Calculated properties

Formula & Space group & Theory & Bulk modulus B [GPa] \\
\hline
RbVCl6 & F-43m & GGA-PBEsol & 8 \\
Pd₂PtAl intermetallic & P4/mmm & r²SCAN & 200 \\
MgSiPAs & Cc & GGA-PBEsol & 69 \\
Ca₃CoC₄ (calcium cobalt carbide) & C2/m & GGA-PBEsol & 76 \\
In₈P₇As & P3m1 & PET-OMat-S (machine-learned potential) & 56 \\
NiPt₃Au₄ intermetallic & R3̄m & EAM (force field) & 209 \\
BaCaSbF & P4/nmm & BEEF-vdW & 29 \\
CoPt2Pd2 & I4mm & GGA-PBEsol & 239 \\